DFT results

compound  symmetry  case  theory  result
BaSrYSbO6  F-43m  -  r²SCAN+rVV10  theoretical density 6.07 g cm⁻³; formation energy with respect to competing phases 28 meV per atom; cohesive energy of the solid 5.84 eV/atom
Cu2K4Te5  Imm2  -  r²SCAN  formation energy per atom -0.8 eV/atom
Sn5Li2  P4/mbm  compare: mixture  PBEsol against the same mixture  PBEsol decomposition energy ΔE_decomp (compound minus competing-phase mixture) -19 meV per atom
Li4S  I41/amd  -  time-dependent LDA  position of the main maximum of −Im(1/ε) in TD-DFT 13.2 eV